Computed values

formula  space group  system  method  remark  result
Co2Ni3  I4/mmm  -  HSE06 hybrid DFT  doubtful: it includes the strain energy of another functional's geometry  ΔH_f -0.1 eV atom⁻¹
NiCuZnAl(110) surface  P4mm  8.2 Å slab  vdW-DF-cx  -  E_vac − E_F 4.8 eV
Cr2NbMoN4  P3m1  C_N (next to 3 Cr and 3 Nb), 1 in every 16 substituted  PET-OMat-S (machine-learned potential)  -  energy of substitution 1.1 eV
La2Cu3MnGe4  C222  In_Ge (site 1 of 3), 1 in every 12 substituted  DFT (PBEsol)  doubtful  net spin magnetization integrated over the cell 11.3 Bohr magnetons